the gas-phase dissociative ionization e⁻ + nOctSH → CH3CH2CH2CH2CH2CH2CH2CH2S⁺ (rearranged) + H + 2 e⁻, parent molecule: 1-octanethiol / PBE0-D3(BJ)//ωB97X-D3(BJ) (remark: not checked against measurements) / thermochemical threshold Eth(0 K) 10.09 eV
gaseous Ag(CO), name: carbonylsilver / CCSD(T)//ωB97X-D3(BJ) (remark: not checked against measurements) / vertical IE 7.03 eV / first adiabatic ionization energy 6.49 eV / electron affinity at the fixed neutral geometry 1.13 eV / AEA (anion consists of loosely bound fragments) 1.33 eV / VDE of the anion (dissociated into weakly bound fragments) 1.32 eV
MoCl₃ adsorbed on the Si-terminated Mo₅Si₃(110) surface / optB88-vdW//rev-vdW-DF2 (remark: the same calculation in rev-vdW-DF2 missed its lab check on binding energies) / Gibbs free energy change on adsorption (harmonic) at 200 °C and 10 Pa -3.30 eV / Gibbs free energy change on adsorption (harmonic) at 300 °C and 10 Pa -3.01 eV / Gibbs free energy change on adsorption (harmonic) at 400 °C and 10 Pa -2.72 eV
tetragonal (P42/nmc) ZrO2 with Ge on 6.25% of the cation sites, clamped to the polar phase's (001) plane at -1% biaxial strain, in its own lowest orientation, one quasi-random Zr30Ge2O64 cell / r²SCAN+rVV10 / effective coordination of Ge atoms 4.0 / mean interatomic distance from Ge to its bonded neighbors 1.795 Å / effective coordination of Zr atoms 6.4 / mean interatomic distance from Zr to its bonded neighbors 2.137 Å / effective coordination of O atoms 3.0 / mean interatomic distance from O to its bonded neighbors 2.098 Å